Calculated properties

## orthorhombic ordered W<sub>0.5</sub>Mo<sub>0.5</sub>O<sub>3</sub> (space group Pmn2<sub>1</sub>)
HSE results
calculated band gap: 2.65 eV

## monoclinic Li<sub>7</sub>Ag<sub>2</sub>As<sub>3</sub> (space group Cc)
r²SCAN+rVV10 results
density: 4.55 g/cm³
energy above competing phases: 36 meV/atom
cohesive energy: 2.84 eV/atom

## rhombohedral Ti<sub>2</sub>PS<sub>2</sub> (space group R-3m)
r²SCAN results
magnetic moment: 0.00 μB per atom

## trigonal Ca<sub>23</sub>HgSb<sub>8</sub>(BO<sub>3</sub>)<sub>8</sub> (space group P3)
DD-r²SCANH with spin-orbit coupling results
calculated band gap: 1.47 eV